Simulation summary

## MgZr3Ti2 (P4/mmm)
DFT (PBEsol) results
electronic density of states near the Fermi level (within about 0.4 eV): 1.102 states/eV per atom

## MoRh<sub>2</sub> (P2<sub>1</sub>/m, no. 11)
WC results
electronic density of states near the Fermi level (within about 0.4 eV): 0.796 states/eV per atom

## CaNi<sub>4</sub>AsP<sub>2</sub> (P4/mmm, no. 123), neutral point defect P<sub>As</sub>, supercell size: 32 atoms
DFT (PBEsol) results
electronic density of states near the Fermi level (within about 0.4 eV): 0.634 states/eV per atom

## SrPtAgGa<sub>2</sub> (Cmme, no. 67), point defect Au<sub>Ag</sub>, 1 out of 6
SCAN+rVV10 results
electronic density of states near the Fermi level (within about 0.4 eV): 0.484 states/eV per atom